rev-vdW-DF2 gives a 2D slab of 3R-WS2 (R3m) (1 layer thick) an electron effective mass of 0.32 mₑ.